Computed values

LaIrF<sub>6</sub> [#163]
functional: r2SCAN
average La Bader charge: 2.41 e
average Ir Bader charge: 1.77 e
average F Bader charge: -0.70 e

Zr<sub>2</sub>Mo<sub>3</sub>Cr [#166]
functional: r2SCAN
average Zr Bader charge: 1.36 e
average Mo Bader charge: -0.86 e
average Cr Bader charge: -0.15 e